DFT results

* Zr5Sb4 (P63/mcm, #193), at the r2SCAN equilibrium geometry: GGA-PBEsol product ρλ of resistivity and mean free path (constant mean free path, along a) 27.0 ×10⁻¹⁶ Ω m², product ρλ of resistivity and mean free path (constant mean free path, along c) 12.8 ×10⁻¹⁶ Ω m², product ρλ of resistivity and mean free path (constant mean free path, from the conductivity's mean over directions) 19.7 ×10⁻¹⁶ Ω m²
* Si-terminated hexagonal MoSi2(10-11) with adsorbed C2H6: rev-vdW-DF2 C-H bond length within the adsorbate 1.10 Å, C-C bond length within the adsorbate 1.53 Å